Computed values

Formula, Symmetry, Theory, Cell volume per atom [A^3/atom]
CN₂Zr₃, "Fmmm, No. 69", PET-MAD-S 1.6 (machine-learned potential), 12.5